formula & symmetry & system & experiment & functional & remark & result \\
\hline
In2 Ta1 Ti3 & P4/mmm, no. 123 & P = 7.5 GPa & - & MACE-MPA-0 (machine-learned potential) & - & wavenumber of the lowest-lying optical phonon at the Brillouin zone centre (negative if imaginary) 90.61 cm⁻¹ \\
C1 Ga1 O1 Y1 & R$\bar{3}$m, no. 166 & in the YAlCO lattice & - & MACE-MPA-0 (machine-learned potential) & without LO-TO splitting & top zone-centre optical mode 575 cm⁻¹ \\
As1 Cs1 Ge1 & P3m1, no. 156 & - & - & PBEsol+D3 & - & computed minimum direct band gap 0.443 eV \\
Hf1 N3 Na1 Zr1 & C2/m, no. 12 & - & - & DD-r2SCANH & - & computed band gap E$_g$ 3.1 eV \\
Al2 O6 Si1 Zn1 & R3, no. 146 & - & - & DFT-r2SCAN & - & mass density 4.653 g cm⁻³; average nearest-neighbor distance 1.824 Å; lattice parameter a 4.793 Å; unit-cell parameter c 13.10 Å; mean Si-site bond distance (CN = 6) 1.800 Å \\
Cr2 S3 Se1 & P3m1, no. 156 & P = 8 GPa & - & PET-MAD-S 1.6+D3(BJ) (machine-learned potential) & - & V/N 15 Å³ per atom \\
O6 Ru1 Sr2 Ti1 & Fm$\bar{3}$m, no. 225 & - & - & HSEsol & doubtful: the run may have ended in a false, metastable or unconverged electronic or spin state & computed band gap E$_g$ 0.0 eV \\
Hf1 O1 Sc1 & P4/nmm, no. 129 & - & - & DFT-r2SCAN & - & density of electronic states g(E) within roughly 0.2 eV on either side of the Fermi level 0.554 states/eV per atom; directionally averaged bare plasma frequency 3.583 eV; bare in-plane plasma frequency ω$_p$,ab 3.636 eV; c-axis Drude plasma frequency 3.474 eV; (ρλ)_avg over directions 14.32 10⁻¹⁶ Ω m²; ab-plane ρ × λ 15.28 10⁻¹⁶ Ω m² \\
Ag1 Bi1 O3 & C2/m, no. 12 & - & - & optB88-vdW & - & heat of formation -0.8 eV per atom \\
Hf2 Sb1 W1 & P4/mmm, no. 123 & - & - & DFT-PBEsol & - & elastic-constant Debye temperature T$_D$ 264.7 K \\
hexagonal BN & - & - & band gap = 6.4 eV (hexagonal, approximate) & evGW0@r2SCAN & - & computed band gap E$_g$ 6.2 eV \\
La1 Ni1 & R$\bar{3}$m, no. 166 & - & - & PBEsol+DMFT & - & highest long-lived on-site d-electron moment in the paramagnetic (PM) phase 0.081 Bohr magnetons; maximum equal-time d-shell moment 1.011 Bohr magnetons; effective mass enhancement 1.154 \\